Computed values

Calculations on MoO6Ra2Sr (R-3) with r2SCAN+U, harmonic yield a mean phonon wavenumber at the r²SCAN+U level of 268 cm-1, a phonon zero-point energy EZP from r2SCAN with a Hubbard U correction of 49.8 meV atom⁻¹, an upper limit of the r²SCAN+U phonon spectrum of 786 cm-1, an average Sr force constant from r2SCAN with a Hubbard U correction of 163 N/m and a r2SCAN+U strontium phonon band center of 168 cm-1.